crystal; symmetry; system; functional; remark; result; lab value
CoPtNi3Al3 intermetallic; No. 99; (110)-oriented surface, t_film = 8.0 Å; r2SCAN meta-GGA; -; DOS within ~0.2 eV of EF 0.644 states/eV per atom; -
Hf2Zr3C5; C2/m; B substituting for C (next to 4 Hf and 2 Zr), 1 in 15; SevenNet-l3i5 (machine-learned potential); -; energy of substitution 0.8 eV; -
Fr2AgAuCl6 (francium silver gold chloride); No. 139; -; r2SCAN meta-GGA; -; hole effective mass (harmonic mean over directions) 0.431 mₑ; -
Cu2SnTe3 (copper tin telluride); No. 44; (010)-oriented surface, t_film = 19.3 Å; MS-B86bl; -; DOS within ~0.2 eV of EF 0.098 states/eV per atom; -
LiYI4 (lithium yttrium iodide); No. 10; 2D slab, thickness 1 layer; r2SCAN meta-GGA; -; conduction band minimum below the vacuum level 4.0 eV; -
BaSrTe2 (barium strontium telluride); No. 160; (11-20)-oriented surface, t_film = 9.4 Å; HSE06 hybrid DFT; -; ionisation energy 4.7 eV; -
Rb2CaBr4 (rubidium calcium bromide); No. 12; (100)-oriented surface, t_film = 12.2 Å; DFT-LDA; doubtful: it includes the strain energy of another functional's geometry; surface energy γ 0.2 J m-2; -
Ge5Te6; No. 12; -; BEEF-vdW; -; DOS within ~0.4 eV of EF 0.526 states/eV per atom; -
Ba2SeTe; R-3m; (11-20) surface, 14.3 Å film; HSE06 hybrid DFT; -; ionisation energy 4.4 eV; -
chalcopyrite AgGaS2; I-42d; -; HSE12; -; "calculated widest DOS gap near the Fermi level EF 2.640 eV; calculated HOMO-LUMO gap 2.640 eV"; band gap 2.75 eV (298 K)
Hg5Se3Te2; No. 44; (010)-oriented surface, t_film = 11.1 Å; HSE06 hybrid DFT; -; calculated lowest direct band-gap energy E_dir 0.869 eV; -
Ba2CaF6; Immm; (010) surface, 11.9 Å film; HISS; doubtful: it includes the strain energy of another functional's geometry; surface energy γ 1.3 J m-2; -
CaAgGa4; C2/m; -; r2SCAN+D3(BJ)-ATM; -; DOS within ~0.4 eV of EF 0.320 states/eV per atom; -
HfAlC2 (hafnium aluminum carbide); No. 123; (110)-oriented surface, t_film = 13.5 Å; PET-OMat-S (machine-learned potential); -; surface energy γ 1.1 J m-2; -
FeBi2SnO6 (iron bismuth tin oxide); No. 14; (010)-oriented surface, t_film = 12.0 Å; PBEsol+U; -; maximum local spin moment 3.646 μB; -
Sr2N2I; No. 15; phosphorus-on-nitrogen substitution, site fraction 1/12; r2SCAN meta-GGA; -; "unit-cell edge length a 15.97 Å; length of lattice vector b 4.316 Å; c lattice constant 7.115 Å; avg. dopant–NN distance 1.663 Å; lattice volume change on a per-atom basis 3.392 %"; -